First-principles data

Crystal	Space group	System	Functional	Result
ScSi2NbO8	I-4m2, no. 119	-3.6% biaxial strain parallel to (110), zero out-of-plane strain	r2SCAN meta-GGA	average nearest-neighbour interatomic distance 1.663 Å; shortest Sc–neighbor distance in the first coordination shell 2.045 Å; longest center-to-vertex distance in the Sc coordination polyhedron 2.228 Å
Ga3As2Sb	P2/m, no. 10	constrained to the In3As2Sb lattice	r2SCAN meta-GGA	average nearest-neighbour interatomic distance 2.621 Å; avg. NN distance at the Ga site (6 neighbors) 2.944 Å
Sc3GaC (scandium gallium carbide)	Pm-3m, no. 221	constrained to the Sc3SnC lattice	DFT (PBEsol)	average nearest-neighbour interatomic distance 2.425 Å; avg. NN distance at the Ga site (12 neighbors) 3.168 Å
MoCoSi (molybdenum cobalt silicide)	F-43m, no. 216	-3% biaxial strain parallel to (001), zero out-of-plane strain	DFT (PBEsol)	average nearest-neighbour interatomic distance 2.330 Å; shortest Co–neighbor distance in the first coordination shell 2.330 Å; longest center-to-vertex distance in the Co coordination polyhedron 2.330 Å
BAlAsBi	P3m1, no. 156	constrained to the BAlAsSb lattice	DFT (PBEsol)	average nearest-neighbour interatomic distance 2.299 Å; avg. NN distance at the Bi site (4 neighbors) 2.541 Å
Fe2OSe	R-3m, no. 166	constrained to the Cd2OSe lattice	DFT (PBEsol)	average nearest-neighbour interatomic distance 2.471 Å; avg. NN distance at the Fe site (6 neighbors) 2.563 Å
PdSe2O5	C2/c, no. 15	[001], [010] shear strain component = +4.5%	rev-vdW-DF2	average nearest-neighbour interatomic distance 1.774 Å; shortest Se–neighbor distance in the first coordination shell 1.715 Å; longest center-to-vertex distance in the Se coordination polyhedron 1.825 Å
InAl3N3As	P3m1, no. 156	constrained to the InGa3N3As lattice	DFT (PBE)	average nearest-neighbour interatomic distance 2.045 Å; mean first-shell distance ⟨R⟩ for the Al site 2.034 Å
CoNiGeSi	Pmn21	+2.4% uniaxial strain along [010], other dimensions held	DFT-LDA	average nearest-neighbour interatomic distance 2.280 Å; shortest Ge–neighbor distance in the first coordination shell 2.323 Å; longest center-to-vertex distance in the Ge coordination polyhedron 2.729 Å
HfO2 (hafnium oxide)	-	2D sheet	DFT (PBE)	average nearest-neighbour interatomic distance 2.106 Å; distance between the outermost atomic planes 1.929 Å; lattice parameter along the a axis 3.244 Å; avg. NN distance at the O site (3 neighbors) 2.106 Å
TaMoS3Se	P3m1	+3% biaxial strain in the (0001) plane, other dimensions held	PBE+D3(BJ)	average nearest-neighbour interatomic distance 2.479 Å; shortest Ta–neighbor distance in the first coordination shell 2.481 Å; longest center-to-vertex distance in the Ta coordination polyhedron 2.484 Å
PbSiGe2	R3m, no. 160	constrained to the SnSiGe2 lattice	DFT (PBEsol)	average nearest-neighbour interatomic distance 2.447 Å; avg. NN distance at the Pb site (4 neighbors) 2.621 Å
ordered W0.75Mo0.25O3	I4mm, no. 107	+2.4% biaxial strain parallel to (001), zero out-of-plane strain	DFT (PBEsol)	average nearest-neighbour interatomic distance 1.850 Å; shortest Mo–neighbor distance in the first coordination shell 1.741 Å; longest center-to-vertex distance in the Mo coordination polyhedron 1.935 Å
ordered Mg0.5Zn0.5F2	P-42_1m, no. 113	+3% biaxial strain parallel to (001), zero out-of-plane strain	DFT (PBE)	average nearest-neighbour interatomic distance 2.045 Å; shortest F–neighbor distance in the first coordination shell 2.036 Å; longest center-to-vertex distance in the F coordination polyhedron 2.129 Å
Ti2Nb3VN6 (titanium niobium vanadium nitride)	P3m1, no. 156	+3% biaxial strain parallel to (0001), zero out-of-plane strain	DFT (PBEsol)	average nearest-neighbour interatomic distance 2.166 Å; shortest V–neighbor distance in the first coordination shell 2.115 Å; longest center-to-vertex distance in the V coordination polyhedron 2.133 Å
Pb2FeNbO6	P4/mmm	+4.5% shear strain between [001] and [100]	DFT (PBEsol)	average nearest-neighbour interatomic distance 2.099 Å; shortest Fe–neighbor distance in the first coordination shell 1.977 Å; longest center-to-vertex distance in the Fe coordination polyhedron 1.982 Å